First-principles data

* 4H-SiC, complex formed by beryllium at the silicon position and gallium at the silicon position (Be_Si–Ga_Si), in its lowest form at each charge: DD-r2SCAN (remark: the spin is unsure; not checked against measurements) minimum principal component of the elastic dipole tensor for q = 0 (positive = expansive) -5.1 eV, second-largest principal component of the elastic dipole tensor for charge state 0 (positive if the defect expands the lattice) 8.7 eV, largest principal value of the elastic dipole tensor in charge state 0 (positive for lattice expansion) 12.7 eV
* stepped Pt(100) surface with a single Ti adatom at a close-packed step: transition-state theory on PBEsol with r2SCAN+rVV10's prefactor (remark: the same calculation in r2SCAN+rVV10 missed its lab check on barriers; the adatom is metastable, as it's lower once it enters or rearranges the surface) terrace diffusion hop rate per path at 25 °C 3.9e-11 s⁻¹, terrace diffusion hop rate per path at 100 °C 1.6e-06 s⁻¹, terrace diffusion hop rate per path at 250 °C 0.30 s⁻¹, terrace diffusion hop rate per path at 400 °C 250 s⁻¹
* (111) surface of germanium with every outermost atom terminated by a single hydrogen atom, etch step (*Ge)GeF3 + HF(g) + H2O(g) → *GeH + GeF4(g) + H2O(g) (HF breaking the last Ge-Ge back bond, with H2O as the proton's relay; once the site has reacted with 2 HF), 1.25 nm² cell: r2SCAN+rVV10 (remark: not checked against measurements; may include the relief of strain in an etched pit; other bonds change too) energy of reaction from infinitely separated reactants to surface-bound products prior to desorption 0.30 eV
* a free-standing (101) film of 6 cation layers cut from tetragonal (P42/nmc) Hf0.5Zr0.5O2, indexed on a 3.6 × 3.6 × 5.2 Å cell, Hf and Zr in alternate planes, with 2 H2O taken up on each face, doped with 2 Gd for Hf and 1 O vacancy per 45 Å² cell, dopants in the second cation layer at the face with the higher vacuum level before doping: LDA on r2SCAN+rVV10 geometries (remark: not checked against measurements; includes a lasting rearrangement of the host; includes a move of the O vacancy to the surface) dopant solution energy (bixbyite Gd2O3 consumed, monoclinic HfO2 formed) -0.468 eV per Gd
* a regular As-As bond with added 2 H near the interface of Al2O3 on As-terminated GaAs(001), 1.0 Å into the GaAs from interface 1, the upper As-terminated (001) face of GaAs against Al2O3: HSE06 (remark: one site in one model; the passivant doesn't stay bonded at the defect; the defect moves or rebonds away from this site; its depth differs with its charge) net spin magnetic moment in charge state +2 0.00 Bohr magnetons
* amorphous phase of In-Ga-Zn-O with 2:1:1 cation stoichiometry, O atom (neighbours Ga at 1.84 Å (which has 5 O), Zn at 1.87 Å (4 O), Zn at 1.89 Å (4 O)), defect-free, quenched sample 6, 1 eV broadening, energy scale calibrated to ZnO's measured peak: LAK with a full core hole on r2SCAN geometries (remark: such values missed their lab check; a learned potential made the glass) X-ray absorption onset E_onset at the O K edge (0.25 Mb criterion) 532.71 eV, absorption-weighted mean photon energy ⟨E⟩ at the O K edge from 528 to 548 eV 538.90 eV, oxygen K-edge absorption peak energy (1st of 3 peaks) 534.8 eV, O K-edge XAS peak position (peak 2 of 3) 537.4 eV, O K-edge photoabsorption peak location (no. 3 of 3) 542.1 eV
* single Ni interstitial in amorphous SiO2 containing one OH group for every six Si atoms, charge 0, mean over cells: DD-PBE0 on r2SCAN geometries (remark: not checked against measurements; the glass is a bond-switching model; a lower path may be missing) migration barrier over 10 Å from the lowest-energy site 2.32 eV
* clean monoclinic ZrO2(-111) surface, N atom (bonded to N and C, and to Zr of the surface) of intact adsorbed benzotriazole, coverage 0.75 per nm²: r2SCAN+rVV10 interatomic distance between bonded N atoms 1.31 Å, interatomic distance between bonded N and C atoms 1.37 Å, r(N_ads–Zr_surf) 2.48 Å, height relative to the topmost heavy atom of the surface before adsorption 0.9 Å
* freestanding (111)-oriented ZrO2 thin film 6 cation layers thick, cut from the ferroelectric orthorhombic Pca2_1 phase, polar axis c, with 1 × (OH⁻ added on the positive face and H⁺ added on the negative face), doped with 1 La for Zr and 1 interstitial H per 46 Å² cell, dopants in the outermost cation layer at the polarization's negative face: r2SCAN on r2SCAN+rVV10 geometries (remark: not checked against measurements; sensitive to the arrangement of H) change in the vacuum level difference across the slab relative to the undoped slab (positively polarised face minus negatively polarised face) 0.99 eV
* the reaction CH2C(N)NC* → CH2CN* + CN* on Al/Ru-terminated RuAl(110): rev-vdW-DF2 (remark: this method missed its lab check) transition-state energy relative to the adsorbed reactant 0.96 eV
* monoclinic Ga2O3, gold at the gallium position (Au_Ga), charge -1, spin 1/2, on the Ga site with 6 O at a mean 2.00 Å, about C1 symmetry, nucleus: Au with 5 O at 2.09 to 2.42 Å, part of the defect and with the most spin: r2SCAN on HSE06 geometries (remark: transition-metal guests' couplings missed their lab check; the orbital term is left out, and may be large) ¹⁹⁷Au isotropic hyperfine coupling constant -183 MHz, ¹⁹⁷Au hyperfine anisotropy parameter (A∥ − a_iso)/2 -25.0 MHz
* a-In-Zn-O (cation ratio In:Zn = 1:2), In atom (bonded to 6 O; 3.70 Å from the defect) at interstitial H (charge +1; as a hydroxyl; nearest metals In at 2.5 Å, In at 2.5 Å, In at 2.6 Å, In at 2.7 Å and In at 3.5 Å): HSE06 on r2SCAN geometries (remark: such values missed their lab check, which had only other elements; a learned potential made the glass; includes a lasting rearrangement of the glass) QCC C_Q for In-115 186 MHz
* amorphous phase of In-Ga-Zn-O with 1:1:2 cation stoichiometry, O atom (of those within 4 Å) whose 1s level changes most at an O vacancy (charge +2): LAK on r2SCAN geometries (remark: such values missed their lab check; a learned potential made the glass; some sites aren't minima in HSE06; most sites include a lasting rearrangement of the glass) ¹⁷O NMR quadrupolar coupling magnitude abs(C_Q), averaged over the 3 sites with 2 O–In and 2 O–Zn bonds each 2.38 MHz, magnitude of the ¹⁷O quadrupole coupling constant C_Q (e²qQ/h), mean of 3 sites bonded to 1 In, 1 Ga and 1 Zn 4.87 MHz
* a-Si3N4 slab carrying 4.3 F and 4.3 NH per nm² of surface, etch step (*N)2SiF2 + H(g) → (*N)SiHF2 + *N• (H• breaking the Si-N back bond, from the Si side; once the site has reacted with 1 HF), at a site with one Si that starts bonded to F at 1.58, F at 1.58, N at 1.72 and N at 1.74 Å, whose 1.74 Å bond breaks, 1.16 nm² cell: r2SCAN+rVV10 (remark: one patch of a glass that a learned potential made; one site of one small amorphous model; the surface is metastable, as it has a lower form) ZPE correction to the reactant adsorption energy 0.04 eV
* clean Ir(111) surface, C atom (in C5H7O2; bonded to 3 H and C; one of 2 alike) of the adsorbed product of the step Cu(acac)2 → Cu(acac)* + acac*, coverage 0.98 per nm²: r2SCAN ΔSCF on r2SCAN+rVV10 geometries (remark: not checked against measurements; the product may have lower forms) XPS chemical shift of C 1s vs. C bonded to 4 H in CH4(g) (adsorbate-free surface work function added) -0.46 eV, carbon 1s chemical shift (initial-state part, relative to carbon bonded to 4 H in CH4 vapour, after adding the work function of the surface without adsorbates) 2.37 eV, final-state (FS) term of the C 1s CLS (ref. C bound to 4 H in CH4 gas, adsorbate-free surface WF added) -2.83 eV
* 2×1-reconstructed Si(100) surface with each dimer atom capped by a single hydrogen atom, reaction Si-H* + Ta(OEt)5 → Si-Ta(OEt)4* + EtOH (ligand exchange on a hydrogen-ended surface), 1.18 nm² cell: HSE06-D3(BJ)//r2SCAN+rVV10 with a ωB97M-V cluster correction (remark: not checked against measurements; crowded by its periodic images) energy barrier relative to the adsorbed reactants 1.22 eV, transition-state energy relative to the separated reactants 0.27 eV, reverse activation energy relative to the adsorbed products 0.58 eV
* the reaction SiH2I2* → SiH2I* + I* on Ni/Si-terminated NiSi(111) precovered with 6.9 Cl per nm², 1.16 nm² cell: r2SCAN+rVV10//rev-vdW-DF2 (remark: the same calculation in rev-vdW-DF2 missed its lab check on clean surfaces' barriers; it may split as it lands; the barrier may be too low, as DFT didn't follow the whole path) transition-state energy relative to the adsorbed reactant 1.30 eV
* isolated neutral Ta–Hg diatomic system, lowest electronic state found: scalar-relativistic r2SCAN energy of the HOMO with the atoms 0.45 Å apart -3.34 eV, energy of the HOMO with the atoms 0.5 Å apart -3.91 eV, energy of the HOMO with the atoms 0.6 Å apart -4.18 eV, energy of the HOMO with the atoms 0.7 Å apart -4.35 eV, energy of the HOMO with the atoms 0.8 Å apart -4.48 eV, energy of the HOMO with the atoms 0.9 Å apart -4.48 eV
* the transition state for diffusion of N into the Ti(0001) surface, 1.9 N atoms/nm², between its most stable site on the surface and that up to 2.15 Å deep: rev-vdW-DF2 (remark: magnetic, but relaxed without spin) lower frequency of the two N modes orthogonal to the reaction coordinate in a rigid host 424 1/cm, upper transverse-mode frequency of nitrogen in the rigid-lattice approximation 538 1/cm
* p(2×1)-O/W(110) (0.5 ML, threefold hollow), surface W atom (bonded to 2 O and 10 W, and to Cl of the adsorbate; 1.1 Å below the adsorbate-free surface's top heavy atom; one of 2 alike) beside the adsorbed product of the step HfCl4 → HfCl3* + Cl*, coverage 0.88 per nm²: RPBE ΔSCF on r2SCAN+rVV10 geometries (remark: its lab check passed, but had no case like this; the product may have lower forms) W 4f7/2 core-level binding energy relative to EF (calibrated against one experimental peak) 31.77 eV, W 4f7/2 binding energy shift relative to the substrate peak 0.37 eV
* cubic Zn7MgSe8 (#216), bismuth at the selenium position (Bi_Se), an ordered alloy, on the 16e site with 4 Zn neighbours at a mean 2.47 Å, with the pure elements as reservoirs: r2SCAN with HSE06 band edges (remark: not checked against measurements) formation energy for EF in the middle of the band gap 3.24 eV, equilibrium charge state for a mid-gap Fermi level 0.00 e
* HCl/Si-terminated NiSi2(111) with an Ni precoverage of 15.6 nm⁻², 1.15 nm² cell: RPBE//rev-vdW-DF2 (remark: the same calculation in rev-vdW-DF2 missed its lab check on clean surfaces; it binds differently on the clean surface) change in adsorbate binding energy from the clean surface (positive = weakened, negative = strengthened) -0.01 eV
* a-In-Ga-O (cation ratio In:Ga = 1:2), O atom (bonded to 1 In and 2 Ga; 2.37 Å from the defect) at interstitial H (charge +1; as a hydroxyl; nearest metals Ga at 2.5 Å, Ga at 2.7 Å, Ga at 2.7 Å, In at 2.7 Å and Ga at 3.3 Å): r2SCAN (remark: such values missed their lab check; a learned potential made the glass) C_Q (e²qQ/h) of ¹⁷O 5.60 MHz, electric field gradient asymmetry parameter 0.75
* gaseous CoH(CO)2, name: dicarbonylhydridocobalt: binary-encounter-Bethe (BEB) theory on G0W0 levels//ωB97X-D3(BJ) (remark: not checked against measurements) peak value of the total electron ionisation cross-section Q_ion 10.3 Å², electron kinetic energy at the ionisation cross-section peak (E_peak) 100 eV